CNC(CH2)NC* → CH2CNC* + CN* on Ru(0001) precovered with 9.8 O atoms/nm², 1.02 nm² cell
functional: rev-vdW-DF2
remark: this method missed its lab check on clean surfaces' barriers
activation barrier from the adsorbed reactant: 1.23 eV
reverse activation barrier from the separately adsorbed products: 0.11 eV
energy of the transition state less that on the clean surface, both relative to the gas: 1.82 eV

reaction Rh(MeCp)* → Rh(cyclo[C(CH2)CHCHCHCH])* + H* on Rh(111)
functional: optB88-vdW//rev-vdW-DF2
remark: the same calculation in rev-vdW-DF2 missed its lab check
activation barrier from the adsorbed reactant: 0.95 eV

Mo(CH2CHCH2)(CO)2(a) → Mo(CO)2(a) + CH2CHCH2(a) on the molybdenum (321) surface
functional: RPBE//rev-vdW-DF2
remark: the barrier may be far too high, as the path may not begin at the reactant's lowest pose; DFT didn't follow the whole path
activation barrier from the adsorbed reactant: 0.99 eV

reaction CCO* → CO* + C* on Ir(111) precovered with 3.9 CO per nm², 1.03 nm² cell
functional: r²SCAN+rVV10//rev-vdW-DF2
remark: the same calculation in rev-vdW-DF2 missed its lab check on clean surfaces' barriers
activation barrier from the adsorbed reactant: 0.56 eV
reverse activation barrier from the separately adsorbed products: 1.29 eV
energy of the transition state less that on the clean surface, both relative to the gas: 0.34 eV

reaction Al(iPr-amd)Cl2* → Al(iPr-amd)Cl* + Cl* on Al/Ni-terminated NiAl(110), iPr-amd: N,N'-diisopropylacetamidinate
functional: rev-vdW-DF2
remark: this method missed its lab check
activation barrier from the adsorbed reactant: 0.11 eV
energy of the transition state relative to the gas-phase reactant: -1.07 eV

decomposition of adsorbed SiIN(CH3)2 to adsorbed SiN(CH3)2 and adsorbed I on the silicon-terminated (10-11) face of hexagonal MoSi2
functional: RPBE//rev-vdW-DF2
remark: the saddle has no imaginary mode on a rigid slab
activation barrier from the adsorbed reactant: 0.32 eV